First-principles data

Task: estimate the HSE06 result for triclinic C14H11NO2 in P-1.
Answer: calculated minimum direct energy gap 3.61 eV and calculated band gap including spin-orbit coupling 3.56 eV

Task: estimate the HSE06 result for BeTe in R-3m.
Answer: calculated minimum direct energy gap 3.42 eV, calculated band gap including spin-orbit coupling 2.30 eV and calculated direct gap Eg,dir with spin-orbit coupling included 3.08 eV
In experiments on BeTe (F-43m), the band gap is 2.8 eV. In experiments on BeTe (zinc blende, F-43m), the smallest direct gap is 4.1 eV (300 K, optical reflection).

Task: estimate the HSE06 result for monoclinic Ca2NpHfN4 in P2/m.
Answer: calculated minimum direct energy gap 0.91 eV

Q: What does HSE06 give for C10H8N2S2 in P21/c?
A: The calculated minimum direct energy gap is 3.84 eV and the calculated band gap including spin-orbit coupling is 3.61 eV.

Task: estimate the HSE06 result for OsGa3 in P42/mnm.
Answer: calculated minimum direct energy gap 1.48 eV, calculated band gap including spin-orbit coupling 1.14 eV and calculated direct gap Eg,dir with spin-orbit coupling included 1.45 eV

Q: What does HSE06 give for cubic SrSiF6 in Fm-3m?
A: The calculated minimum direct energy gap is 9.31 eV and the calculated band gap including spin-orbit coupling is 9.30 eV.

Task: estimate the HSE06 result for triclinic C12H8AgF6N6P in P-1.
Answer: calculated minimum direct energy gap 1.62 eV and calculated band gap including spin-orbit coupling 1.59 eV

Q: What does r2SCAN+rVV10 give for tetragonal Cs2SeI2Br4 in I4/mmm?
A: The calculated minimum direct energy gap is 0.62 eV and the calculated band gap including spin-orbit coupling is 0.61 eV.

Q: What does HSE06 give for monoclinic Li2GeV2SiO10 in Pm?
A: The calculated minimum direct energy gap is 3.98 eV and the calculated band gap including spin-orbit coupling is 3.68 eV.

Task: estimate the r2SCAN+rVV10 result for monoclinic CdCl2·2H2O in C2/m.
Answer: calculated minimum direct energy gap 4.42 eV

Task: estimate the HSE06 result for monoclinic Sr2Ca3P4 in P21/c.
Answer: calculated minimum direct energy gap 1.64 eV and calculated band gap including spin-orbit coupling 1.52 eV

Task: estimate the HSE06 result for K3PbMg2Cl9 in P-3m1.
Answer: calculated minimum direct energy gap 5.37 eV, calculated band gap including spin-orbit coupling 4.37 eV and calculated direct gap Eg,dir with spin-orbit coupling included 4.65 eV

Q: What does HSE06 give for monoclinic ScNpBr6 in C2/m?
A: The calculated minimum direct energy gap is 2.88 eV.

Q: What does HSE06 give for triclinic C34H20CaO8 in P-1?
A: The calculated minimum direct energy gap is 3.46 eV and the calculated band gap including spin-orbit coupling is 3.35 eV.

Task: estimate the HSE06 result for rhombohedral MgGa2HfO6 in R3.
Answer: calculated minimum direct energy gap 5.48 eV, calculated band gap including spin-orbit coupling 5.41 eV and calculated direct gap Eg,dir with spin-orbit coupling included 5.45 eV

Q: What does HSE06 give for monoclinic CsEuVS4 in P21/m?
A: The calculated minimum direct energy gap is 1.26 eV.